First-principles data

Dissolved Fe in WC in P-6m2 (rich limits set by the pure elements or spontaneous vacancies, ignoring other compounds) was studied in r2SCAN (remark: this method missed its lab check), where its activation energy for W-vacancy-mediated diffusion at equilibrium under W-rich conditions, referenced to the most stable site equals 9.79 eV and its equilibrium activation energy Q for diffusion via W vacancies in the C-rich limit, measured from its lowest-energy site equals 9.32 eV.